Simulation summary

At the DFT-r2SCAN level, Pt12Ga3Sn (P4/mmm, tetragonal) shows a mean interband ε2 from 800 to 2500 nm of 25.
According to r2SCAN+U, NiGaTeO6 (P-31c, trigonal) has a bulk modulus of 154 GPa.
At the r2SCAN+rVV10 level, Sr2GeSe4 (P2_1, monoclinic) shows a field gradient Vzz (Ge) of -1.34 ×10²¹ V/m², a field gradient's asymmetry (Ge) of 0.65, a quadrupole coupling size (Ge) of 6.35 MHz and a highest NQR line (Ge) of 1.02 MHz.
According to r2SCAN+U, CsBaCoF6 (Imma, orthorhombic) has a Neel temperature of 24 K, a mean field temperature of 94 K, a Curie Weiss temperature of -94 K, a magnon bandwidth of 12 meV, a fastest magnon speed of 6.9 km/s and a slowest magnon speed of 1.5 km/s.
According to r2SCAN+rVV10, GaSiAsSe (P3m1, trigonal) has an electron density of states mass of 1.6 m_e, an effective density of conduction states at 300 K of 4.9e+19 per cm³, a distance to the next conduction band of 0.32 eV, a hole mass of 0.34 m_e, a hole density of states mass of 0.59 m_e and an effective density of valence states at 300 K of 1.1e+19 per cm³.
According to DFT-r2SCAN, Tb3Cu4Sn4 (Immm) has a mean Bader basin volume (Tb) of 18.1 Å³, a mean Bader basin volume (Cu) of 16.3 Å³ and a mean Bader basin volume (Sn) of 26.7 Å³.
According to DFT-HSE06, C8H12CuN6O4 (P-1) has a computed band gap of 3.5 eV.
At the r2SCAN + SOC level, kermesite (Sb2OS2) shows a valence spin splitting of 0.00 meV, a valence spin splitting coefficient α of 0.00 eV Å, a conduction spin splitting of 0.00 meV and a conduction spin splitting coefficient α of 0.00 eV Å.
According to DFT-r2SCAN, BaPtIn4 (Pmma) has a reflectance (450 nm) of 62 %, a reflectance (550 nm) of 63 %, a reflectance (633 nm) of 62 % and a reflectance (650 nm) of 62 %.
According to DFT-r2SCAN, Sc2MnSn2 (C2/m, monoclinic) has a states at the Fermi level per eV per atom of its element (Sc 3d) of 0.69, a states at the Fermi level per eV per atom of its element (Mn 3d) of 0.30, a states at the Fermi level per eV per atom of its element (Sn 5s) of 0.010 and a states at the Fermi level per eV per atom of its element (Sn 5p) of 0.13.
According to DFT-r2SCAN, CuVS2 (P6_3/mmc, hexagonal) has an electron density of states mass of 0.56 m_e, an effective density of conduction states at 300 K of 1e+19 per cm³, a distance to the next conduction band of its spin of 0.26 eV, a hole mass of 2.2 m_e, a hole density of states mass of 5.8 m_e and an effective density of valence states at 300 K of 3.5e+20 per cm³.
At the DFT-r2SCAN level, CaLa3Mg4 (Pmmm, orthorhombic) shows an elastic constant (C44) of 10.2 GPa, an elastic constant (C55) of 33.8 GPa and an elastic constant (C66) of 33.9 GPa.
At the r2SCAN+rVV10 level, C14H28N2O6 (P-1, triclinic) shows an electron mass (at 16° from [10−1]) of 18 m_e and an electron mass (at 18° from b) of 25 m_e.
According to DFT-r2SCAN, Nb2RhZn (Pmmm, orthorhombic) has an absorption of a small sphere in water (400 to 700 nm) of 13 μm²/μm³ and an absorption of a small sphere in water (700 to 1350 nm) of 4.4 μm²/μm³.
At the DFT-r2SCAN level, Sr3Al2HfO9 (P-3m1, trigonal) shows a field gradient Vzz (Al) of 0.16 ×10²¹ V/m², a field gradient's asymmetry (Al) of 0.00, a quadrupole coupling size (Al) of 0.559 MHz, a highest NQR line (Al) of 0.168 MHz, a field gradient Vzz (Hf) of -5.31 ×10²¹ V/m² and a field gradient's asymmetry (Hf) of 0.00.
According to r2SCAN+rVV10, ordered FeTe0.25Se0.75 (Amm2, orthorhombic) has a net magnetic moment of 0.0 μB/atom.
According to DFT-r2SCAN, U2SbN2 (I4/mmm, tetragonal) has a states at the Fermi level per eV per atom of its element (U 6d) of 0.096, a states at the Fermi level per eV per atom of its element (U 5f) of 0.98, a states at the Fermi level per eV per atom of its element (Sb 5s) of 0.004, a states at the Fermi level per eV per atom of its element (Sb 5p) of 0.13 and a states at the Fermi level per eV per atom of its element (N 2p) of 0.019.
According to r2SCAN shifted to the HSE06 gap, LaAgO2 (R-3m, rhombohedral) has an onset of direct absorption at 1 per μm of 4.28 eV, a computed onset above band gap of 0.05 eV, an onset of direct absorption at 10 per μm of 4.36 eV, a direct absorption at 589 nm of 0.00 per μm and an efficiency of an ideal solar cell 0.5 μm thick by direct absorption of 0.0 %.
According to DFT-r2SCAN, CaAg2Ga2 (I4/mmm, tetragonal) (remark: metallic, and in good metals electrons carry most of the heat) has a bulk over shear modulus of 3.69, a longitudinal sound speed of 3.78 km/s, a transverse sound speed of 1.69 km/s, a mean sound speed of 1.90 km/s, a Debye temperature of 207 K and a minimum lattice thermal conductivity of 0.53 W/(m K).
At the DFT-r2SCAN level, YScW2C3 (Cm, monoclinic) shows a band centre from the Fermi level (filled shells, C 2p) of -3.86 eV.
At the DFT-r2SCAN level, LaRh2GaP (P4/nmm, tetragonal) shows a reflectance (450 nm) of 45 %, a reflectance (550 nm) of 41 %, a reflectance (633 nm) of 47 % and a reflectance (650 nm) of 49 %.
According to DFT-r2SCAN, Ag5In3 (C2/c, monoclinic) has a nearest neighbours (Ag–In) of 2.88 Å.
According to r2SCAN+rVV10, CuCd3Br8 (C2/m, monoclinic) has an electron mass within layers of 46 m_e, an electron density of states mass of 16 m_e, an effective density of conduction states at 300 K of 1.6e+21 per cm³, a distance to the next conduction band of its spin of 2.21 eV, a hole mass of 3.4 m_e and a hole mass within layers of 3.3 m_e.
At the DFT-r2SCAN level, KTlSeO4 (Cmcm) shows a hole mass (along c) of 0.52 m_e, a hole mass (along b) of 1.0 m_e and a hole mass (along a) of 6.6 m_e.
According to DFT-r2SCAN, In12Ga6Ge (R-3, rhombohedral) has a plasma frequency of 5.06 eV, a rms Fermi velocity of 7.81 ×10⁵ m/s, a resistivity times mean free path of 16.0 ×10⁻¹⁶ Ω m², a lowest plasma frequency of 4.86 eV, a highest plasma frequency of 5.45 eV and a resistivity times mean free path along best axis of 14.4 ×10⁻¹⁶ Ω m².
At the r2SCAN+rVV10 level, C9H6DyN3O7 (P-1, triclinic) shows a bulk over shear modulus of 2.11, a longitudinal sound speed of 4.38 km/s, a transverse sound speed of 2.36 km/s, a mean sound speed of 2.63 km/s, a Debye temperature of 363 K and a minimum lattice thermal conductivity of 1.1 W/(m K).
According to DFT-r2SCAN, Pa4PSe2S (P2/m) has a magnetisation of 0.13 T and a spin polarisation at Fermi level of 44 %.
At the DFT-r2SCAN level, ScHf2Al3 (Imma, orthorhombic) shows a states at the Fermi level per eV per atom of its element (Sc 3d) of 1.08, a states at the Fermi level per eV per atom of its element (Hf 5d) of 0.99 and a states at the Fermi level per eV per atom of its element (Al 3p) of 0.24.
At the DFT-r2SCAN level, La2Ni2Ge2C (C2/m, monoclinic) shows a nearest neighbours (Ni–C) of 1.77 Å, a nearest neighbours (Ni–Ge) of 2.37 Å and a nearest neighbours (La–C) of 2.74 Å.
According to DFT-r2SCAN, La4Bi2O9 (P1) has a mean Bader charge (La) of 2.13 e, a mean Bader charge (Bi) of 1.78 e and a mean Bader charge (O) of -1.34 e.
According to r2SCAN+rVV10, AgBi2SbTe4 (P2/m) has a states at the Fermi level per eV per atom of its element (Te 5p) of 0.20.
According to DFT-r2SCAN, SrPd4Sn2 (I4/mcm, tetragonal) has a mean Bader charge (Sr) of 1.41 e, a mean Bader charge (Pd) of -0.58 e and a mean Bader charge (Sn) of 0.45 e.